1. Ta2VRu5 in Pbam, (100) surface, 10.7 Å film: DFT-r2SCAN E$_{surf}$ 3.1 J m⁻²
2. YScIrZn in F-43m: DFT-r2SCAN electronic density of states near the Fermi level (within about 0.2 eV) 0.525 states/eV per atom, average Fermi velocity 5.789 10⁵ m/s
3. Ga$_3$Al$_4$N$_3$As$_4$ in Imm2, Si dopant on an As site (SiAs) (site 2 of 4), 25% Si-doped: r2SCAN+SOC (remark: doubtful) electronic density of states near the Fermi level (within about 0.4 eV) 0.143 states/eV per atom
4. Ru$_5$Ni (10-10) in R32, 5.3 Å thick layer: DFT-r2SCAN electronic density of states near the Fermi level (within about 0.2 eV) 1.524 states/eV per atom
5. NpIrSn in P-62m, Sb dopant on a Sn site (SbSn), 1 in every 9 substituted: SevenNet-0 (machine-learned potential) energy of substitution -0.1 eV
6. ScPt$_5$Ge in P4/mmm: DFT-r2SCAN electronic density of states near the Fermi level (within about 0.4 eV) 0.357 states/eV per atom
7. ordered AlP$_{0.5}$As$_{0.25}$Sb$_{0.25}$ in I-4, Si dopant on a P site (SiP) (site 1 of 2), 1 in every 8 substituted: mBJ (remark: doubtful) net spin magnetisation per cell 0.333 μ_B, maximum site-projected spin moment 0.059 μ_B
8. SrPdZnGe$_2$ in I-4m2: OFR2 electronic density of states near the Fermi level (within about 0.2 eV) 0.339 states/eV per atom